Within ωB97M-V//ωB97X-D3(BJ), gaseous AgCp (name: (cyclopentadienyl)silver) is found to have a Ag 5s share of the extra electron's orbital in the relaxed anion of 82 %, a C 2p share of the extra electron's orbital in the relaxed anion of 7 %, a share of the extra electron's orbital in the relaxed anion that lies outside the free atoms' occupied shells of 8 % and a root-mean-square radius of the extra electron's orbital in the relaxed anion of 2.3 Å.